Simulation summary

* otherwise chlorine-covered, 2×1-reconstructed (001) surface of silicon, reaction CH3* + H* → CH4(g) (recombinative desorption) at the two atoms of one dimer (Ge-CH3 and Ge-H), A_cell = 2.36 nm²: transition-state theory on HSE06-D3(BJ)//r²SCAN+rVV10 with a ωB97M-V cluster correction (remark: r2SCAN+rVV10 missed its lab check on barriers) log10 of the rate constant of crossing the barrier in s⁻¹ (400 °C) -6.1, log10 of the rate constant of crossing the barrier in s⁻¹ (600 °C) -1.6, log10 of the rate constant of crossing the barrier in s⁻¹ (800 °C) 1.3, log10 of the rate constant of crossing the barrier in s⁻¹ (1000 °C) 3.3
* hydroxylated (0001) surface of α-quartz SiO2 with 9.7 geminal Si-OH groups per nm², etch step (*O)2SiF(OH) + HF(g) + NH3(g) → (*O)2SiF2 + H2O(g) + NH3(g) (HF replacing OH, with NH3 as the proton's relay), A_cell = 1.44 nm²: transition-state theory on HSE06-D3(BJ)//r²SCAN+rVV10 (remark: r2SCAN+rVV10 missed its lab check on barriers; a higher saddle may lie on the way; a lower adsorbed state, with the proton already passed, may exist; a proton is already shared or passed in the adsorbed state; the products lie above the transition state; the saddle covers only a later part of the step; the saddle may be that of another motion) log10 of the rate constant of crossing the barrier in s⁻¹ (from the adsorbed state, 25 °C) 2.6, log10 of the rate constant of crossing the barrier in s⁻¹ (from the adsorbed state, 250 °C) 7.6, log10 of the rate constant of crossing the barrier in s⁻¹ (from the adsorbed state, 600 °C) 10.3
* Si(001) 2×1 surface without co-adsorbates, reaction AsH* → As* + H* (decomposition of an adsorbed fragment; the group's H moves to a surface Si atom that is two bonds from its site) bridging the two atoms of one dimer (Si and Si), in-plane supercell area 2.36 nm²: transition-state theory on HSE06-D3(BJ)//r²SCAN+rVV10 (remark: r2SCAN+rVV10 missed its lab check on barriers; a spin crossing wasn't calculated; the path was followed in a higher electronic state) log10 of the rate constant of crossing the barrier in s⁻¹ (400 °C) 6.1, log10 of the rate constant of crossing the barrier in s⁻¹ (600 °C) 7.7, log10 of the rate constant of crossing the barrier in s⁻¹ (800 °C) 8.6, log10 of the rate constant of crossing the barrier in s⁻¹ (1000 °C) 9.3
* uncovered Mo(110) surface, reaction BH3 → BH2* + H* (dissociative adsorption), in-plane supercell area 1.12 nm²: transition-state theory on rev-vdW-DF2//r²SCAN+rVV10 (remark: r2SCAN+rVV10 missed its lab check on barriers) log10 of the rate constant of crossing the barrier in s⁻¹ (from the adsorbed state, 100 °C) 9.1, log10 of the rate constant of crossing the barrier in s⁻¹ (from the adsorbed state, 200 °C) 10.1, log10 of the rate constant of crossing the barrier in s⁻¹ (from the adsorbed state, 300 °C) 10.7, log10 of the rate constant of crossing the barrier in s⁻¹ (from the adsorbed state, 400 °C) 11.2
* Al2O3 (amorphous, bare surface), reaction HfCl4 → HfCl3* + Cl* (dissociative adsorption), A_cell = 1.11 nm²: transition-state theory on r²SCAN+rVV10 (remark: this method missed its lab check on barriers; one patch of a glass that a learned potential made) log10 of the rate constant of crossing the barrier in s⁻¹ (from the adsorbed state, 100 °C) 10.4, log10 of the rate constant of crossing the barrier in s⁻¹ (from the adsorbed state, 200 °C) 10.8, log10 of the rate constant of crossing the barrier in s⁻¹ (from the adsorbed state, 300 °C) 11.1, log10 of the rate constant of crossing the barrier in s⁻¹ (from the adsorbed state, 400 °C) 11.2
* clean Si(001)-(2×1) with a single substitutional P in the top layer, at the nearest equivalent site not directly bonded to the reaction site, reaction AsH3(g) → AsH2* + H* (dissociative adsorption) at the two atoms of one dimer (bare Si and bare Si), in-plane supercell area 2.36 nm²: transition-state theory on HSE06-D3(BJ)//r²SCAN+rVV10 (remark: r2SCAN+rVV10 missed its lab check on barriers; the adsorbed state is at another site) log10 of the rate constant of crossing the barrier in s⁻¹ (from the adsorbed state, 400 °C) 7.8, log10 of the rate constant of crossing the barrier in s⁻¹ (from the adsorbed state, 600 °C) 8.9, log10 of the rate constant of crossing the barrier in s⁻¹ (from the adsorbed state, 800 °C) 9.6, log10 of the rate constant of crossing the barrier in s⁻¹ (from the adsorbed state, 1000 °C) 10.1
* Co(0001) with 4.8×10¹⁴ F/cm² on its terrace, etch step *CoF + *F → CoF2(g) (the Co is an adatom, and takes F from the terrace), 0.84 nm² slab cell: transition-state theory on r²SCAN+rVV10 (remark: not checked against measurements; the products lie above the transition state) log10 of the rate constant of crossing the barrier in s⁻¹ (from the start of the path, 25 °C) 5.2, log10 of the rate constant of crossing the barrier in s⁻¹ (from the start of the path, 250 °C) 8.7, log10 of the rate constant of crossing the barrier in s⁻¹ (from the start of the path, 600 °C) 10.5
* Ru(0001) with 1.0×10¹⁴ O/cm² on its terrace, etch step *RuO3 + *O → RuO4(g) (the Ru is an adatom, and takes O from the terrace), 1.01 nm² slab cell: transition-state theory on r²SCAN+rVV10 (remark: not checked against measurements; a higher saddle may lie on the way; the products lie above the transition state; the saddle may be that of another motion) log10 of the rate constant of crossing the barrier in s⁻¹ (25 °C) -3.1, log10 of the rate constant of crossing the barrier in s⁻¹ (250 °C) 3.9, log10 of the rate constant of crossing the barrier in s⁻¹ (600 °C) 7.7
* otherwise H-covered Si(001)-2×1, with one As atom just under the site, reaction Cl* + H* → HCl(g) (recombinative desorption) at neighbouring atoms of two dimers in one row (Si-Cl and Si-H), 2.36 nm² cell: transition-state theory on HSE06-D3(BJ)//r²SCAN+rVV10 (remark: r2SCAN+rVV10 missed its lab check on barriers; its electronic state is in doubt; the products lie above the transition state) log10 of the rate constant of crossing the barrier in s⁻¹ (400 °C) -1.0, log10 of the rate constant of crossing the barrier in s⁻¹ (600 °C) 2.3, log10 of the rate constant of crossing the barrier in s⁻¹ (800 °C) 4.4, log10 of the rate constant of crossing the barrier in s⁻¹ (1000 °C) 5.8
* clean InAs(110), reaction Zn (adatom) + In (top layer) → Zn (top layer) + In (adatom) (an adatom's exchange into the top layer), 1.57 nm² cell: transition-state theory on HSE06-D3(BJ)//r²SCAN+rVV10 (remark: not checked against measurements) log10 of the rate constant of crossing the barrier in s⁻¹ (400 °C) 5.0, log10 of the rate constant of crossing the barrier in s⁻¹ (550 °C) 6.4, log10 of the rate constant of crossing the barrier in s⁻¹ (700 °C) 7.3
* clean AlN(10-10), reaction NH3(g) → NH2* + H* (dissociative adsorption; NH2 goes to the Al atom and H to the N atom) at two bonded surface atoms (bare Al and bare N), 1.23 nm² cell: transition-state theory on HSE06-D3(BJ)//r²SCAN+rVV10 (remark: r2SCAN+rVV10 missed its lab check on barriers) log10 of the rate constant of crossing the barrier in s⁻¹ (from the adsorbed state, 1100 °C) 11.0, log10 of the rate constant of crossing the barrier in s⁻¹ (from the adsorbed state, 1350 °C) 11.4, log10 of the rate constant of crossing the barrier in s⁻¹ (from the adsorbed state, 1600 °C) 11.7
* Ge(111), with one H on each top Ge atom, etch step (*Ge)3GeF + HF(g) + H2O(g) → (*Ge)2GeF2 + *GeH + H2O(g) (HF breaking the Ge-Ge back bond, with H2O as the proton's relay), 1.25 nm² cell: transition-state theory on rev-vdW-DF2//r²SCAN+rVV10 (remark: r2SCAN+rVV10 missed its lab check on barriers) log10 of the rate constant of crossing the barrier in s⁻¹ (from the adsorbed state, 25 °C) -23.0, log10 of the rate constant of crossing the barrier in s⁻¹ (from the adsorbed state, 250 °C) -8.3, log10 of the rate constant of crossing the barrier in s⁻¹ (from the adsorbed state, 600 °C) -0.5
* fluorinated anatase TiO2(001), with 4.7 terminal F per nm², etch step *TiF + *O + HF(g) + H2O(g) → *TiF-F + *O-H + H2O(g) (HF splitting its H-F bond over TiF and O, with H2O as the proton's relay), 1.28 nm² cell: transition-state theory on rev-vdW-DF2//r²SCAN+rVV10 (remark: not checked against measurements; a barrierless path may exist; a higher saddle may lie on the way; the products lie above the transition state; the saddle covers only a later part of the step) log10 of the rate constant of crossing the barrier in s⁻¹ (from the start of the path, 25 °C) 11.4, log10 of the rate constant of crossing the barrier in s⁻¹ (from the start of the path, 250 °C) 11.8, log10 of the rate constant of crossing the barrier in s⁻¹ (from the start of the path, 600 °C) 12.0
* biaxially strained (+1.5%) clean Si(001)-(2×1), reaction Ga (second layer) + Si (top layer) → Ga (top layer) + Si (second layer) (direct exchange between the top two layers; the two bonded atoms swap places directly, with no adatom or vacancy to help), in-plane supercell area 2.44 nm²: transition-state theory on HSE06-D3(BJ)//r²SCAN+rVV10 (remark: not checked against measurements; a bare dimer is flat rather than buckled in some state; its electronic state is in doubt; on this stretched face a flat dimer may be lower) log10 of the rate constant of crossing the barrier in s⁻¹ (400 °C) 1.3, log10 of the rate constant of crossing the barrier in s⁻¹ (600 °C) 4.1, log10 of the rate constant of crossing the barrier in s⁻¹ (800 °C) 5.9, log10 of the rate constant of crossing the barrier in s⁻¹ (1000 °C) 7.1
* amorphous HfO2 with 6.7 OH per nm², etch step *Hf + *OH + HF(g) + H2O(g) → *Hf-F + H2O(g) + H2O(g) (HF turning OH into H2O, with H2O as the proton's relay), 1.19 nm² cell: transition-state theory on r²SCAN+rVV10 (remark: not checked against measurements; one patch of a glass that a learned potential made; the barrier may be largely the molecule's release from another site; the products lie above the transition state) log10 of the rate constant of crossing the barrier in s⁻¹ (from the adsorbed state, 25 °C) 7.3, log10 of the rate constant of crossing the barrier in s⁻¹ (from the adsorbed state, 250 °C) 9.6, log10 of the rate constant of crossing the barrier in s⁻¹ (from the adsorbed state, 600 °C) 10.8
* (2×1) phase of Cl-covered Si(001), reaction C (second layer) + Si (top layer) → C (top layer) + Si (second layer) (direct exchange between the top two layers; the two bonded atoms swap places directly, with no adatom or vacancy to help), in-plane supercell area 2.36 nm²: transition-state theory on rev-vdW-DF2//r²SCAN+rVV10 (remark: not checked against measurements) log10 of the rate constant of crossing the barrier in s⁻¹ (400 °C) -8.8, log10 of the rate constant of crossing the barrier in s⁻¹ (600 °C) -3.7, log10 of the rate constant of crossing the barrier in s⁻¹ (800 °C) -0.5, log10 of the rate constant of crossing the barrier in s⁻¹ (1000 °C) 1.7
* clean GaP(110), reaction Zn (adatom) + Ga (top layer) → Zn (top layer) + Ga (adatom) (an adatom's exchange into the top layer), 1.25 nm² cell: transition-state theory on ωB97M-V//r²SCAN+rVV10 (remark: not checked against measurements) log10 of the rate constant of crossing the barrier in s⁻¹ (400 °C) 2.9, log10 of the rate constant of crossing the barrier in s⁻¹ (550 °C) 4.7, log10 of the rate constant of crossing the barrier in s⁻¹ (700 °C) 6.0
* adsorbate-free Si(001)-(2×1) with one Sb atom immediately below the reaction site, reaction SiH2Cl2(g) → SiHCl2* + H* (dissociative adsorption) at the two atoms of one dimer (bare Si and bare Si), in-plane supercell area 2.36 nm²: transition-state theory on HSE06-D3(BJ)//r²SCAN+rVV10 (remark: r2SCAN+rVV10 missed its lab check on barriers; its electronic state is in doubt) log10 of the rate constant of crossing the barrier in s⁻¹ (from the adsorbed state, 800 °C) 10.9, log10 of the rate constant of crossing the barrier in s⁻¹ (from the adsorbed state, 1000 °C) 11.1
* uncovered Rh(111) surface, reaction WCl5 → WCl4* + Cl* (dissociative adsorption), in-plane supercell area 0.99 nm²: transition-state theory on RPBE//r²SCAN+rVV10 (remark: r2SCAN+rVV10 missed its lab check on barriers; its electronic state is in doubt; r2SCAN+rVV10's magnetism here may be an artefact) log10 of the rate constant of crossing the barrier in s⁻¹ (from the adsorbed state, 100 °C) 11.9, log10 of the rate constant of crossing the barrier in s⁻¹ (from the adsorbed state, 200 °C) 12.1, log10 of the rate constant of crossing the barrier in s⁻¹ (from the adsorbed state, 300 °C) 12.2
* hydroxylated h-La2O3(0001) with 10.0 OH/nm², reaction O-H* + HfCl4 → O-HfCl3* + HCl (first ligand exchange), in-plane supercell area 1.20 nm²: transition-state theory on ωB97M-V//r²SCAN+rVV10 (remark: r2SCAN+rVV10 missed its lab check on barriers; a higher saddle may lie on the way; a lower path may exist; other bonds change too; the saddle may be that of another motion) log10 of the rate constant of crossing the barrier in s⁻¹ (from the adsorbed state, 100 °C) -14.5, log10 of the rate constant of crossing the barrier in s⁻¹ (from the adsorbed state, 200 °C) -8.7, log10 of the rate constant of crossing the barrier in s⁻¹ (from the adsorbed state, 300 °C) -5.0, log10 of the rate constant of crossing the barrier in s⁻¹ (from the adsorbed state, 400 °C) -2.3
* hydroxylated β-Ga2O3(010), with 5.8 terminal OH and 5.8 bridging OH per nm², reaction O-H* + SnI4 → O-SnI3* + HI (first ligand exchange), 1.37 nm² cell: transition-state theory on ωB97M-V//r²SCAN+rVV10 (remark: r2SCAN+rVV10 missed its lab check on barriers; a higher saddle may lie on the way; the products lie above the transition state) log10 of the rate constant of crossing the barrier in s⁻¹ (from an intermediate, 100 °C) 2.1, log10 of the rate constant of crossing the barrier in s⁻¹ (from an intermediate, 200 °C) 4.4, log10 of the rate constant of crossing the barrier in s⁻¹ (from an intermediate, 300 °C) 6.0, log10 of the rate constant of crossing the barrier in s⁻¹ (from an intermediate, 400 °C) 7.0
* otherwise H-covered GaN(0001), reaction NH2* + H* → NH3(g) (recombinative desorption) at two neighbouring top atoms (In-NH2 and Ga-H), H on three top atoms in four, 1.05 nm² cell: transition-state theory on rev-vdW-DF2//r²SCAN+rVV10 (remark: r2SCAN+rVV10 missed its lab check on barriers; the products lie above the transition state; the surface rearranged as it relaxed) log10 of the rate constant of crossing the barrier in s⁻¹ (700 °C) 4.8, log10 of the rate constant of crossing the barrier in s⁻¹ (900 °C) 6.4, log10 of the rate constant of crossing the barrier in s⁻¹ (1100 °C) 7.6
* β-phase Si3N4(0001) with mixed surface termination, 6.0 OH plus 6.0 NH per nm², etch step (*N)2(*NH)SiF + HF(g) + H2O(g) → (*N)(*NH)SiF2 + *NH + H2O(g) (HF breaking the Si-N back bond (to *N), with H2O as the proton's relay), 1.50 nm² slab cell: transition-state theory on ωB97M-V//r²SCAN+rVV10 (remark: r2SCAN+rVV10 missed its lab check on barriers; the surface is metastable, as it has a lower form) log10 of the rate constant of crossing the barrier in s⁻¹ (from the adsorbed state, 25 °C) -11.0, log10 of the rate constant of crossing the barrier in s⁻¹ (from the adsorbed state, 250 °C) -1.5, log10 of the rate constant of crossing the barrier in s⁻¹ (from the adsorbed state, 600 °C) 3.5